First-principles data

compound & space group & case & functional & remark & calculated bandgap energy [eV] \\
\hline
Zn₆S₅Te(100) surface & C2 & 11.6 Å slab & vdW-DF3-opt2 & - & 1.71 \\
TaHfSi(100) surface & P4/nmm & 7.6 Å slab & SCAN+rVV10 & - & 0.00 \\
BiSn₂Au₆(001) surface & C2/c & 14.0 Å slab & DFT (PBEsol) & - & 0.00 \\
UMo2O6 & C2/m & - & HSE06 hybrid DFT & doubtful & 0.00 \\
Ni₂CaSiAs(100) surface & I4mm & 6.0 Å slab & HSE06 hybrid DFT & - & 0.00 \\
In₄Cu(001) surface & P4/nbm & 5.8 Å slab & SG4 & - & 0.00 \\
ZnPd₂Ba₆(112̄0) surface & P3̄1m & 7.9 Å slab & HISS & - & 0.00 \\
ordered In₁.₅Al₀.₅O₃ & P6̄m2 & - & r2SCAN meta-GGA & - & 1.77 \\